First-principles data

r2SCAN+rVV10 predicts that Fm-3m Rh (111)/I4/mmm WSi2 (001) has a W_sep of 5.18 J/m^2, a minimum interfacial distance of 2.27 angstrom and a work function difference (Rh minus WSi2) of 0.610 eV.
r2SCAN gives Ti2AlN (space group P63/mmc) a net spin moment of 0.00 μB per atom.
r2SCAN+rVV10 predicts that Fm-3m Cu (100)/P4/nmm AgLaOS (001), fit 2 has a minimum interfacial distance of 2.50 angstrom.
r2SCAN predicts that C16 Zr2Fe has a K_0 of 102 GPa.
r2SCAN+rVV10 with HSE06 band edges predicts that F-43m InP(110) on R-3m CaCN2(11-20) has a valence band offset (InP relative to CaCN2) of 1.17 eV and a conduction band offset (InP relative to CaCN2) of -2.30 eV.
r2SCAN+rVV10 with HSE06 band edges gives the HfNCl/In2Se3-tet vdW heterojunction (remark: this method failed a lab check: barrier for holes) a valence band offset (In2Se3-tet relative to HfNCl) of 1.99 eV.
r2SCAN+rVV10 gives F-43m BP(110) on Cc Cu2SiSe3(010) a W_sep of 1.18 J/m^2, a minimum interfacial distance of 2.03 angstrom and an interface dipole of 0.527 eV.
r2SCAN+rVV10 with HSE06 band edges gives P-3m1 HfS2(0001) on R-3m B6O(0001) a valence band offset (HfS2 relative to B6O) of 1.79 eV and a conduction band offset (HfS2 relative to B6O) of 0.831 eV.
r2SCAN+rVV10 with HSE06 band edges gives a Cmce BaSiN2 (010)/P3221 SiO2 (10-10) junction a valence band offset (BaSiN2 relative to SiO2) of 4.42 eV and a conduction band offset (BaSiN2 relative to SiO2) of 0.695 eV.
r2SCAN+rVV10 with HSE06 band edges gives Pbcm CaNb2O4(010) on C2/m MnPS3(001) a valence band offset (CaNb2O4 relative to MnPS3) of 2.00 eV and a conduction band offset (CaNb2O4 relative to MnPS3) of 1.11 eV.
r2SCAN+rVV10 with HSE06 band edges gives the MoSeS/ZrSe2 vdW heterojunction a conduction band offset (MoSeS relative to ZrSe2) of 0.544 eV.
r2SCAN+rVV10 predicts that I41/amd ScPO4(110) on P42/mnm SnO2(101) has a W_sep of 1.28 J/m^2, a minimum interfacial distance of 2.02 angstrom and an interface dipole of -0.0233 eV.
r2SCAN predicts that HfCuSi2 (space group P4/nmm) has an interfacial work of adhesion to the α-alumina (0001) surface, computed with r2SCAN of 1.04 J/m^2.
r2SCAN predicts that LaTc2Ge2 (space group I4/mmm) has an E_form of -0.48 eV per atom.
r2SCAN+rVV10 gives PtS2 on HgI2 a binding energy per unit area of 10.2 meV/Å^2, a vdW gap width of 3.53 angstrom and an interface dipole of 0.0478 eV.
r2SCAN+rVV10 with HSE06 band edges gives Pd (001) in contact with Y2Si2O7 (111) a Schottky barrier to the conduction band of 3.22 eV.